DFT results

compound  symmetry  case  functional  conduction-electron plasma energy [eV]
intermetallic NiRhIr₂  P4/nmm  wavelength: 633, thickness: 10  r²SCAN, from the optical spectrum  5.99